DFT results

| crystal | space group | theory | result |
|---|---|---|---|
| Sn₂Pt₃ | Cmcm | r²SCAN | total magnetic moment per atom 0.00 μB/atom |
| ReBa₂TlO₆ | P2₁/c | HSE06 | computed smallest direct band-gap energy Eg,dir 2.46 eV |